r2SCAN+rVV10 run on vitreous GeSe2, reaction Ge-Se + H2O → Ge-OH + H-Se of one molecule with one Ge-Se bond, reacted configuration for one typical 2.36 Å bond, starting first shell of attacked Ge: 4 Se, of departing Se: 2 Ge, starting angle at Se 95° (remark: a learned potential made the glass; other bonds change too) finished: distance from the attacked Ge to the leaving Se = 3.63 Å, distance from the attacked Ge to the molecule's O = 1.78 Å, distance from the molecule's O to the transferred H = 2.40 Å, distance from the leaving Se to the transferred H = 1.48 Å